First-principles data

compound & case & functional & remark & initial-state O 1s core-level binding energy shift relative to the O average in the defect-free film [eV] & initial-state O 1s core-level binding energy shift relative to the same atom in the defect-free structure [eV] \\
\hline
amorphous In-Ga-Zn oxide (In:Ga:Zn = 10:1:1) & O atom (bonded to 4 In; to 3 In and 1 Ga without the defect; 3.39 Å from the defect) at an O vacancy with one H 2.5 Å away (charge -1; as H on metal; the missing O was bonded to 3 In and 1 Ga; the metals nearest to the vacant site are Ga at 1.6 Å, In at 2.1 Å, In at 2.2 Å, In at 2.4 Å and In at 3.6 Å) & r2SCAN & not checked against measurements; a learned potential made the glass; the structure isn't a minimum in HSE06; metals trap two of the electrons, and in HSE06 such forms are almost never as stable as charge +1; without the cell's charged background, about 0.2 eV higher per unit of positive charge; with the core hole its sign may differ & -0.22 & -0.40 \\
In-Ga-Zn oxide (amorphous, 5:1:3 metal atomic ratio) & O atom (bonded to 2 In, 1 Ga and 1 Zn; 3.16 Å from the defect) at an O vacancy holding two H (charge 0; as two H on metals; the missing O was bonded to 2 In, 1 Ga and 1 Zn; nearest metals Zn at 2.1 Å, Ga at 2.1 Å, In at 2.2 Å, In at 2.3 Å and In at 3.4 Å) & r2SCAN & not checked against measurements; a learned potential made the glass; with the core hole its sign may differ & 0.11 & 0.07 \\
In-Ga-Zn oxide (amorphous, 5:1:6 metal atomic ratio) & O atom (bonded to 1 In and 3 Zn; 3.66 Å from the defect) at interstitial H (charge -1; as a hydroxyl; nearest metals Zn at 2.6 Å, In at 2.7 Å, Ga at 2.8 Å, Zn at 2.8 Å and In at 2.8 Å) & r2SCAN & not checked against measurements; a learned potential made the glass; it may ionize in a larger cell; metals trap two of the electrons, and in HSE06 such forms are almost never as stable as charge +1; without the cell's charged background, about 0.2 eV higher per unit of positive charge; with the core hole its sign may differ & -0.17 & 0.06 \\
amorphous ternary oxide containing indium and gallium in a mole ratio of 1 to 1 & O atom (neighbours Ga at 1.90 Å (which has 3 O), In at 2.10 Å (6 O), In at 2.17 Å (6 O); 2.13 Å from the defect) at an O vacancy (charge 0; the missing O was bonded to 1 In and 2 Ga; nearest metals Ga at 1.5 Å, Ga at 1.7 Å, In at 2.3 Å, In at 3.5 Å and In at 3.6 Å) & r2SCAN & not checked against measurements; a learned potential made the glass; with the core hole its sign may differ & -0.42 & -0.32 \\
amorphous InGaZnO4 (cooled at 3 K/ps) & O atom (bonded to 2 In, 1 Ga and 1 Zn; to 2 In and 1 Ga without the defect; 2.47 Å from the defect) at interstitial H (charge -1; as a hydroxyl; nearest metals Ga at 2.4 Å, Zn at 2.4 Å, In at 2.5 Å, In at 2.8 Å and Ga at 3.3 Å) & r2SCAN & not checked against measurements; a learned potential made the glass; it may ionize in a larger cell; metals trap two of the electrons, and in HSE06 such forms are almost never as stable as charge +1; includes a lasting rearrangement of the glass; without the cell's charged background, about 0.2 eV higher per unit of positive charge; with the core hole its sign may differ & -0.17 & 0.22 \\
In-Ga-Zn oxide (amorphous, 2:1:1 metal atomic ratio) & O atom (bonded to 2 In and 2 Ga; 3.92 Å from the defect) at an O vacancy with one H 3.4 Å away (charge -1; as H on metal; the missing O was bonded to 3 In and 1 Zn; the metals nearest to the vacant site are Ga at 1.6 Å, In at 1.7 Å, In at 2.4 Å, Zn at 3.0 Å and In at 3.6 Å) & r2SCAN & not checked against measurements; a learned potential made the glass; metals trap two of the electrons, and in HSE06 such forms are almost never as stable as charge +1; without the cell's charged background, about 0.2 eV higher per unit of positive charge; with the core hole its sign may differ & 0.30 & 0.12 \\
amorphous In-Ga oxide (In:Ga = 1:5) & O atom (bonded to 3 Ga; 2.69 Å from the defect) at an O vacancy holding one H (charge -1; as H on metal; the missing O was bonded to 1 In and 2 Ga; nearest metals Ga at 1.4 Å, Ga at 1.6 Å, In at 2.4 Å, Ga at 2.9 Å and Ga at 3.4 Å) & r2SCAN & not checked against measurements; a learned potential made the glass; metals trap two of the electrons, and in HSE06 such forms are almost never as stable as charge +1; without the cell's charged background, about 0.2 eV higher per unit of positive charge; with the core hole its sign may differ & -0.12 & -0.16 \\
amorphous ternary oxide containing gallium and zinc in a mole ratio of 1 to 5 & O atom (bonded to 2 Ga and 2 Zn; 3.74 Å from the defect) at an O vacancy (charge 0; the missing O was bonded to 1 Ga and 3 Zn; nearest metals Ga at 1.5 Å, Zn at 1.6 Å, Zn at 2.7 Å, Zn at 2.8 Å and Zn at 3.1 Å) & r2SCAN & not checked against measurements; a learned potential made the glass; with the core hole its sign may differ & 0.89 & 0.12 \\
amorphous ternary oxide containing gallium and zinc in a mole ratio of 2 to 1 & O atom (bonded to 3 Ga; 3.30 Å from the defect) at an O vacancy (charge +2; the missing O was bonded to 2 Ga and 2 Zn; nearest metals Ga at 2.1 Å, Ga at 2.3 Å, Zn at 2.4 Å, Zn at 2.7 Å and Ga at 3.6 Å) & r2SCAN & not checked against measurements; a learned potential made the glass; without the cell's charged background, about 0.2 eV higher per unit of positive charge; with the core hole its sign may differ & 0.12 & -0.95 \\
In-Ga-Zn oxide (amorphous, 2:3:1 metal atomic ratio) & O atom (bonded to 1 In and 2 Ga; 3.08 Å from the defect) at an O vacancy holding one H (charge -1; as H on metal; the missing O was bonded to 1 In, 2 Ga and 1 Zn; nearest metals Ga at 1.6 Å, Ga at 1.8 Å, Zn at 2.5 Å, In at 2.8 Å and Ga at 3.3 Å) & r2SCAN & not checked against measurements; a learned potential made the glass; metals trap two of the electrons, and in HSE06 such forms are almost never as stable as charge +1; without the cell's charged background, about 0.2 eV higher per unit of positive charge; with the core hole its sign may differ & -0.12 & -0.40 \\
amorphous ternary oxide containing indium and zinc in a mole ratio of 2 to 1 & O atom (bonded to 3 In and 1 Zn; 3.48 Å from the defect) at an O vacancy holding one H (charge +1; as H on metal; the missing O was bonded to 3 In; nearest metals In at 2.0 Å, In at 2.3 Å, In at 3.4 Å, In at 3.6 Å and In at 3.8 Å) & r2SCAN & not checked against measurements; a learned potential made the glass; without the cell's charged background, about 0.2 eV higher per unit of positive charge; with the core hole its sign may differ & 0.50 & 0.10 \\
In-Ga-Zn oxide (amorphous, 1:1:2 metal atomic ratio) & O atom (bonded to 1 In, 1 Ga and 1 Zn; 2.85 Å from the defect) at an O vacancy holding two H (charge 0; as two H on metals; the missing O was bonded to 1 Ga and 2 Zn; nearest metals Ga at 1.9 Å, Zn at 1.9 Å, Zn at 2.1 Å, Zn at 3.1 Å and Ga at 3.3 Å) & r2SCAN & not checked against measurements; a learned potential made the glass; with the core hole its sign may differ & -0.03 & 0.01 \\
amorphous In-Ga-Zn oxide (In:Ga:Zn = 3:1:1) & O atom (bonded to 2 In and 2 Zn; 3.13 Å from the defect) at an O vacancy (charge 0; the missing O was bonded to 3 In and 1 Zn; nearest metals In at 2.0 Å, In at 2.1 Å, Zn at 2.5 Å, In at 2.7 Å and Zn at 2.9 Å) & r2SCAN & not checked against measurements; a learned potential made the glass; it may ionize in a larger cell; with the core hole its sign may differ & 0.53 & 0.18 \\
amorphous ternary oxide containing indium and zinc in a mole ratio of 1 to 5 & O atom (bonded to 4 Zn; 3.26 Å from the defect) at an O vacancy holding one H (charge +1; as H on metal; the missing O was bonded to 4 Zn; nearest metals Zn at 1.9 Å, Zn at 1.9 Å, Zn at 2.1 Å, Zn at 2.6 Å and Zn at 3.2 Å) & r2SCAN & not checked against measurements; a learned potential made the glass; without the cell's charged background, about 0.2 eV higher per unit of positive charge; with the core hole its sign may differ & 0.28 & 0.12 \\
amorphous ternary oxide containing gallium and zinc in a mole ratio of 5 to 1 & O atom (bonded to 3 Ga; to 2 Ga and 1 Zn without the defect; 3.95 Å from the defect) at interstitial H (charge +1; as a hydroxyl; nearest metals Ga at 2.5 Å, Ga at 2.6 Å, Ga at 2.6 Å, Ga at 2.7 Å and Ga at 3.3 Å) & r2SCAN & not checked against measurements; a learned potential made the glass; includes a lasting rearrangement of the glass; without the cell's charged background, about 0.2 eV higher per unit of positive charge; with the core hole its sign may differ & 0.33 & 0.51 \\
amorphous ternary oxide containing gallium and zinc in a mole ratio of 1 to 2 & O atom (bonded to 2 Ga and 2 Zn; 3.93 Å from the defect) at an O vacancy (charge 0; the missing O was bonded to 1 Ga and 2 Zn; nearest metals Zn at 1.3 Å, Ga at 1.6 Å, Zn at 1.7 Å, Zn at 3.4 Å and Ga at 3.5 Å) & r2SCAN & not checked against measurements; a learned potential made the glass; with the core hole its sign may differ & 0.21 & -0.12 \\